Computed values

formula; symmetry; case; functional; remark; result
Sc₇O₂N₅; C2/m; -; r2SCAN; -; "shear modulus 159 GPa; Young's modulus 381 GPa"
In₂Au₂Pd₅; Cmcm; -; r2SCAN; -; "shear modulus 45 GPa; Young's modulus 123 GPa"
Ba3Zn2Ge4; P-62m; -; r2SCAN; -; magnetic moment 0.00 μB per atom
Sb₄Te₃; P3̄m1; -; HSE06; without spin-orbit coupling; calculated band gap 0.00 eV
ScTcC2; P63/mmc; -; r2SCAN; -; "shear modulus 178 GPa; Young's modulus 437 GPa"
Pb₂TeI₂; R3̄m; (0001) surface plane; r²SCAN+rVV10; -; surface energy 0.10 J/m²
HfPbO₄; Cmmm; temperature: 300, grain: 20; Boltzmann equation in PET-MAD, on a structure that the potential relaxed and DFT didn't; -; "share of the lattice thermal conductivity that is tunnelling between modes at 300 K by the Boltzmann equation in a learned potential 1.00 %; share of the heat-carrying phonons' scattering that is by four-phonon collisions at 300 K by the Boltzmann equation in a learned potential 5.0 %; free path beyond which half of the heat is carried at 300 K by the Boltzmann equation in a learned potential 41.5 nm; lattice thermal conductivity along a at 300 K by the Boltzmann equation in a learned potential 18.07 W/(m K); lattice thermal conductivity along b at 300 K by the Boltzmann equation in a learned potential 15.26 W/(m K); lattice thermal conductivity along c at 300 K by the Boltzmann equation in a learned potential 24.72 W/(m K)"
BeMgSiC₂; P3m1; -; r2SCAN; -; "density 2.99 g/cm³; cohesive energy 5.23 eV/atom"
Ru₂TiSc; P4/mmm; (102) surface plane; PBEsol; -; work function 4.35 eV
(BF3)(PF3); P1; -; r²SCAN+rVV10; -; volume 14.7 Å³ per atom
MgBiLaSiO₆; P2₁; -; HSE06; -; calculated band gap 5.04 eV
Mg3ScO4; Pm-3m; -; r2SCAN; -; volume 10.1 Å³ per atom